Computed values

According to r2SCAN+rVV10, a surface O atom (bonded to Ir, and to C of the adsorbate; 0.7 Å above the adsorbate-free surface's top heavy atom) beside intact adsorbed acetylacetone (enol) on Ir(111), with a quarter layer of O in fcc hollows (2×2) (coverage 0.98 per nm²) (remark: a bond of the surface opens) has a r(O-Ir) of 1.99 angstrom and an O–C bond length to the adsorbate of 1.35 angstrom.
According to PBEsol, Y,Ta-codoped polar orthorhombic Hf0.5Zr0.5O2 (Pca2₁) with 3.12% Y and 3.12% Ta on the cation sites (stress-free, one quasi-random Hf15Zr15YTaO64 cell, uniform polarization reversal with the polar and spacer layers swapping roles) (remark: not checked against measurements) has an energy of the switched state relative to the initial state, with the dopant sites unchanged of -0.1 meV per formula unit and a spontaneous polarisation along c, taken as half the switched charge of 54.0 μC cm⁻².
At the r2SCAN level, an O atom (bonded to 2 Ga and 1 Zn at 1.79 to 2.07 Å) in amorphous InGaZnO4 of low density (5.53 g/cm³) (defect-free, quenched sample 5) (remark: such values missed their lab check; a learned potential made the glass) shows a nuclear quadrupole coupling constant C_Q of ¹⁷O of 5.28 MHz and an asymmetry parameter η of the electric field gradient tensor of 0.42.
According to PBEsol, the band of the O-H stretch of hydrogen-bonded OH bonded to Si (the higher in wavenumber of 2 such; 2 modes per cell) at the reacting site after the step O-SiHCl2* + H2O → O-SiHCl(OH)* + HCl (earlier: SiHCl3 binds at O-H and loses Cl as HCl) on amorphous SiO2 with 4.1 OH per nm² (1.5 nm² cell) (remark: one small patch, and a learned potential made the glass; the product may have lower forms) has a mean internuclear distance r of the bonds taking part in the stretch of 1.002 angstrom.
At the ωB97X-D3(BJ) level, gaseous TiCl2(NEt2)⁻ (triplet, anion of: dichloro(diethylamido)titanium) shows a Hirshfeld charge on Ti of 0.18 e, a Hirshfeld charge on each Cl atom of -0.41 e, a net Hirshfeld charge on the diethylamide ligand of -0.36 e, an unpaired spin population on titanium from Hirshfeld analysis of 1.82, a spin population (Hirshfeld) of each chlorine atom of 0.04 and a NEt2 Hirshfeld spin population of 0.12.
According to transition-state theory on r2SCAN+rVV10, the reaction O-H* + MoO2Cl2 → O-MoO2Cl* + HCl at a full inhibitor layer of trimethoxy(propyl)silane (bound by Si(nPr)(OMe)3 + H* → SiC5H13O2* + CH4O; 2.0 per nm²) on amorphous TiO2 with 4.1 OH per nm² (1.46 nm² cell, gas at 10 Pa) (remark: not checked against measurements; from a constrained structure, not a true saddle; one patch of a glass that a learned potential made; the products lie above the transition state; with estimated vibrations) has a log10(net TOF / s⁻¹) at 250 °C, without competing reactions of 4.1, a log10(net TOF / s⁻¹) at 400 °C, without competing reactions of 3.8 and a log10(net TOF / s⁻¹) at 550 °C, without competing reactions of 3.2.
According to LAK on r2SCAN geometries, a Ga atom (neighbours O at 1.80, 1.89, 1.90 and 1.91 Å; nearest metal Ga at 2.89 Å; 2.92 Å from the defect) at interstitial H (charge 0; as unbonded H; nearest metals Ga at 2.6 Å, Ga at 2.9 Å, Ga at 2.9 Å, Ga at 2.9 Å and Ga at 3.0 Å) in amorphous Ga2O3 (remark: a learned potential made the glass; the structure isn't a minimum in HSE06; the isotropic part lacks core polarization; this form is never the stable one in HSE06) has an isotropic average Tr(A)/3 of the ⁶⁹Ga hyperfine tensor of -16.8 MHz, a principal ⁶⁹Ga hyperfine coupling constant of smallest magnitude of -16.0 MHz, a principal ⁶⁹Ga hyperfine coupling constant of intermediate magnitude of -16.7 MHz and a principal ⁶⁹Ga HFCC (largest in magnitude) of -17.5 MHz.
At the r2SCAN+rVV10 level, EtI adsorbed on amorphous HfO2 with 6.7 OH per nm² (coverage 0.84 per nm², intact) (remark: one small patch, and a learned potential made the glass) shows an adsorbate net charge from Bader analysis of 0.03 e and a shift in the local vacuum level above the surface upon adsorption of -0.15 eV.